| crystal | space group | case | functional | remark | result |
|---|---|---|---|---|---|
| an adatom of H on free-standing monolayer GaS | - | - | HSE06 | the same atoms are lower as another defect; such sites, shapes and spins missed their lab check | vertical distance of H above the outermost atomic plane, charge 0 1.18 Å; Bader charge of H for the defect in charge state 0 0.02 e; M_tot (spin only, q = -1) 0.0 Bohr magnetons; nearest-neighbour H–Ga distance in charge state -1 1.55 Å; vertical distance of H above the outermost atomic plane, charge -1 2.25 Å; Bader charge of H for the defect in charge state -1 -0.35 e |
| isolated Zr⁰–Re⁰ atom pair | - | putative electronic ground state | scalar-relativistic r²SCAN | - | ε_HOMO(R = 1.4 Å) -3.20 eV; ε_HOMO(R = 1.5 Å) -3.45 eV; ε_HOMO(R = 1.6 Å) -3.75 eV; ε_HOMO(R = 1.8 Å) -3.53 eV; ε_HOMO(R = 2 Å) -3.78 eV |
| reaction Ru(dmpd)* + O* → Ru(CH3C(CH)CHC(CH2)CH3)* + OH* on Ru(10-15) | - | dmpd: 2,4-dimethylpentadienyl | r²SCAN+rVV10//rev-vdW-DF2 | the same calculation in rev-vdW-DF2 missed its lab check | ETS − EIS, with the reactants adsorbed separately as the initial state 1.73 eV |
| clean tungsten (110) versus OH-terminated amorphous HfO₂ (6.7 OH/nm²) | - | initial uptake of tetrakis(dimethylamido)hafnium after the inhibitor 1,2,4-triazole (100 Pa; a layer with a one-molecule gap in each cell wherever it stays), gas-phase precursor at a pressure of 10 Pa | transition-state theory on r²SCAN+rVV10 (no better than guessing on published processes) | this method missed its lab check on sticking probabilities; first steps on ideal surfaces, not a film's selectivity; one patch of a glass that a learned potential made; the limits are for a further step that takes 1 s or no time; this approach missed its lab check on selectivity; uptake on W(110) may be too high | lower bound on log10(r_uptake on W(110) / r_uptake on HfO₂) at 150 °C 0.0; upper end of the range of log10(rate on W(110) / rate on HfO₂) for uptake at 150 °C 3.2 |
| OH-terminated amorphous HfO₂ (6.7 OH nm⁻²) | - | reaction C3H9Si* + H2O → C3H10OSi + H* at a full inhibitor layer of (diethylamino)trimethylsilane (bound by SiMe3(NEt2) + H* → SiC3H9* + C4H11N; 2.5 per nm²), at a gas pressure of 10 Pa, in a 1.19 nm² simulation cell | transition-state theory on rev-vdW-DF2//r²SCAN+rVV10 | r2SCAN+rVV10 missed its lab check on layers' densities and losses; one patch of a glass that a learned potential made; the loss may only thin the layer; with estimated vibrations | log₁₀ of the net reaction rate per surface site (s⁻¹) at 150 °C, side reactions ignored -14.2; log₁₀ of the net reaction rate per surface site (s⁻¹) at 250 °C, side reactions ignored -11.3; log₁₀ of the net reaction rate per surface site (s⁻¹) at 350 °C, side reactions ignored -9.4; log₁₀ of the net reaction rate per surface site (s⁻¹) at 450 °C, side reactions ignored -8.0 |
| OH-terminated amorphous InGaZnO₄ (6.9 OH nm⁻²) | - | reaction [C6H6N]* + HfCl4 → Cl* + [C6H6N]HfCl3 at a full inhibitor layer of aniline (bound by aniline + OH* → C6H6N* + H2O; 4.3 per nm²), A = 1.16 nm² per cell | rev-vdW-DF2//r²SCAN+rVV10 | not checked against measurements; one patch of a glass that a learned potential made; the slab has a lower form | energy of the transition state with respect to the separated reactants 0.74 eV; ΔE‡ (from the adsorbed state) 1.18 eV; reaction energy with the products still adsorbed, referenced to the separated reactants 0.56 eV; reaction energy between isolated reactants and isolated products 0.30 eV |
| vacancy-compensated Y-doped Pca2₁ Hf₀.₅Zr₀.₅O₂, Y on 6.25% of cation sites and vacancies on 1.56% of O sites | - | (111) thin film, in-plane biaxial strain 0%, one Hf₁₅Zr₁₅Y₂O₆₃ quasirandom supercell, homogeneous ferroelectric switching along the Pbcm path in which O²⁻ penetrates the cation planes | r²SCAN+rVV10 | - | volume per cation site at the transition state 33.34 Å^3; calculated band-gap energy (at the transition state) 3.89 eV |
| Ni₅Al₃ | Cmmm | off-stoichiometric with 0.2 at% extra Ni, axes chosen so that a < b | r²SCAN + transition-state theory with r²SCAN vibrations | this method missed its lab check on diffusion in compounds; a lower path may exist | activation energy for net-transport (non-tracer) diffusion of Al along the c axis at 300 °C 2.70 eV; log10 of the mass-transport (non-tracer) diffusion coefficient of Al along the c axis in cm²/s at 100 °C -38.7; log10 of the mass-transport (non-tracer) diffusion coefficient of Al along the c axis in cm²/s at 300 °C -25.9; log10 of the mass-transport (non-tracer) diffusion coefficient of Al along the c axis in cm²/s at 400 °C -22.4; c-axis diffusion prefactor D0 for net mass transport of Al (non-tracer) 0.006 cm²/s; activation volume ΔV* of the net-transport diffusion coefficient of Al along c (not the tracer coefficient) 0.69 atomic volumes |
| amorphous ZrO₂ film with TiN(001) top and bottom electrodes and 5.2 × 10¹⁴ cm⁻² of extra oxygen | - | Ti atom (bonded to 2 O at 1.88 to 1.90 Å and 5 N at 2.17 to 2.58 Å; 0.4 Å outside the electrode's outer plane) in a stack | PBEsol ΔSCF on r²SCAN geometries | atoms' shifts narrowly missed their lab check; one small model of the interface | XPS binding energy of Ti 2p3/2 with respect to the Fermi level, calibrated to a single experimental line 456.59 eV; XPS binding-energy shift of Ti 2p referenced to the average line in the electrode's interior 1.06 eV; initial-state ΔBE(Ti 2p) vs. mean line in the electrode interior 0.85 eV; final-state contribution to the Ti 2p core-level shift relative to the mean line inside the electrode 0.21 eV |
| tetragonal-phase Hf₀.₅Zr₀.₅O₂ with space group P42/nmc | - | on a (111) polar-phase template at -2% epitaxial strain, in its own energetically favored orientation, one Hf₁₆Zr₁₆O₆₄ quasirandom configuration | r²SCAN+rVV10 | this method missed its lab check; the tetragonal cell is distorted, and is tetragonal only on average | energy difference from the polar Pca2_1 film, E − E_film(Pca2_1) 23.4 meV per formula unit |
| gas-phase dissociation RhCp(PMe3) → RhCp + PMe3 | - | - | ωB97M-V//ωB97X-D3(BJ) | not checked against measurements; a ground state's spin is unsure | BDE(0 K) 1.82 eV |
| gas-phase dissociative ionization e⁻ + pyrazine → C4H3N2⁺ (SMILES [c]1cnccn1) + H + 2 e⁻ | - | - | PBE0-D3(BJ)//ωB97X-D3(BJ) | - | thermochemical threshold at 0 K 12.50 eV |
| gaseous SiEt(NMe2)2⁺ | - | cation of: bis(dimethylamido)(ethyl)silicon | ωB97M-V//ωB97X-D3(BJ) | - | spin multiplicity of the ground state 1 |
| amorphous In-Zn oxide (In:Zn = 1:1) | - | O atom (bonded to 1 In and 3 Zn; 2.87 Å from the defect) at an O vacancy (charge 0; the missing O was bonded to 1 In and 3 Zn; nearest metals In at 1.7 Å, Zn at 1.7 Å, Zn at 1.7 Å, Zn at 2.6 Å and Zn at 3.3 Å) | LAK on r²SCAN geometries | such values missed their lab check; a learned potential made the glass | electric quadrupole coupling constant C_Q of the O-17 nucleus 2.38 MHz |
| a-InGaZnO (In:Ga:Zn = 3:2:1) | - | O atom (bonded to 3 In and 1 Ga; 3.29 Å from the defect) at an O vacancy (charge 0; the missing O was bonded to 2 In and 1 Ga; nearest metals In at 1.8 Å, In at 2.3 Å, Ga at 2.6 Å, Ga at 3.0 Å and Ga at 3.3 Å) | r²SCAN | not checked against measurements; a learned potential made the glass; it may ionize in a larger cell; with the core hole its sign may differ | O 1s binding energy shift in the initial-state approximation, relative to the O mean in the pristine film 0.02 eV; O 1s BE shift (initial state only, same atom, defective minus pristine) -0.29 eV |
| Si | - | interstitial tantalum atom (Taᵢ), charge +2, spin 3/2, about Td symmetry, nucleus: Si with 4 Si at 2.34 to 2.36 Å, 4.83 Å from the atom with the most spin, mean of 4 alike | PBEsol on HSE06 geometries | sensitive to the k-mesh | N↑ − N↓ in the atom's Voronoi cell 0.026 electrons |
| 4H-SiC | - | titanium–nitrogen complex (Ti_Si–Nᵢ), 4H polytype, charge state -1, point group Cs | HSE06 at r²SCAN's lattice | - | d(N–C) at the defect 1.375 Å |
| perovskite (SrTiO₃)_4 containing 1 Sr-site La and 1 Ti-site Al | - | lowest arrangement found, (111) film at -2% biaxial strain, space group P1, pseudocubic axes a ≤ b ≤ c, single domain at 0 K and fixed strain | LDA | the same calculation in r2SCAN+rVV10 missed its lab check; for one orientation of the dopants; the cell is polar, so this may be a frozen ferroelectric's response; omits the quantum motion that keeps real SrTiO3 non-polar | out-of-plane dielectric constant between fields of ±1 MV/cm 63.3; change in out-of-plane polarization from 0 to 1 MV/cm, for the stiffer sign of the field 5.30 μC/cm2; out-of-plane energy storage density at 1 MV/cm (stiffer polarity) 2.59 J/cm³ |
| gas-phase reaction HfCl4 + Si(NH2)3 → HfCl3 + SiCl(NH2)3 | - | second reactant: a molecular model of a K centre, which is a threefold Si with an unpaired electron; surface modeled: silicon nitride | ωB97X-D3(BJ) | - | length of the reacting Hf–Cl bond in the first reactant 2.31 Å; Mayer bond order (MBO) of the reactive Hf–Cl bond in the first reactant 1.17; Hirshfeld charge q_Hf in reactant 1 0.66 e |
| gaseous AlH2Br | - | name: bromodihydridoaluminium | binary-encounter-Bethe (BEB) theory on Hartree-Fock orbitals with an ωB97M-V threshold | not checked against measurements | electron-impact total ionization cross section (TICS) at 12 eV 0.250 Å²; electron-impact total ionization cross section (TICS) at 15 eV 1.59 Å²; electron-impact total ionization cross section (TICS) at 20 eV 3.83 Å²; electron-impact total ionization cross section (TICS) at 30 eV 6.36 Å²; electron-impact total ionization cross section (TICS) at 50 eV 7.85 Å²; electron-impact total ionization cross section (TICS) at 70 eV 7.82 Å² |
| the gas-phase oxidative addition Rh(CH2CHCH2)(CO)2 + H2 → RhH2(CH2CHCH2)(CO)2 | - | - | PBE0-D3(BJ)//ωB97X-D3(BJ) | the same calculation in ωB97M-V missed its lab check on activation energies | ΔHTS (298 K, singlet, step 2 of 2, vs. separated reactants) 43.9 kJ mol⁻¹ |
| bare Co(0001) | - | Al atom (in C4H10Al; bonded to 2 C, and to 3 Co of the surface) of reacted AlEt3 (split into C4H10Al (on Co) and C2H5 (on Co)), coverage 1.19 per nm² | PBEsol ΔSCF on r²SCAN+rVV10 geometries | not checked against measurements; other products may be lower | core-level Al 2p3/2 binding-energy shift (relative to Al bonded to 3 C in gaseous AlEt3, after adding the adsorbate-free surface's work function) -1.58 eV |
| clean (111) surface of platinum | - | HfCl4 adsorbed on a full inhibitor layer of acetic acid (bound by AcOH → C2H3O2* + ½ H2; 7.2 per nm²), less one molecule per cell,, at a gas pressure of 10 Pa, in a 1.67 nm² simulation cell | transition-state theory on optB88-vdW//r²SCAN+rVV10 | not checked against measurements; with estimated vibrations | log10 of the equilibrium fractional coverage by the intact molecule at 250 °C, ignoring reactions -3.4 |
| OH-terminated amorphous Al₂O₃ (7.2 OH nm⁻²) | - | reaction O-H* + MoOCl4 → O-MoOCl3* + HCl at a full inhibitor layer of bis(dimethylamino)dimethylsilane (bound by SiMe2(NMe2)2 + H* → SiC4H12N* + C2H7N; 1.8 per nm²), less one molecule per cell,, at a gas pressure of 10 Pa, in a 1.11 nm² simulation cell | transition-state theory on rev-vdW-DF2//r²SCAN+rVV10 | not checked against measurements; one patch of a glass that a learned potential made; other bonds change too; the slab has a lower form; with estimated vibrations | log₁₀ of the net reaction rate per surface site (s⁻¹) at 250 °C, side reactions ignored 4.2; log₁₀ of the net reaction rate per surface site (s⁻¹) at 400 °C, side reactions ignored 4.1; log₁₀ of the net reaction rate per surface site (s⁻¹) at 550 °C, side reactions ignored 3.8 |